Simulation summary

ε-iron oxyhydroxide, share: 12 by HSE06 with 12% exact exchange -> band gap calculated using HSE06 with 12% Hartree–Fock exchange 1.73 eV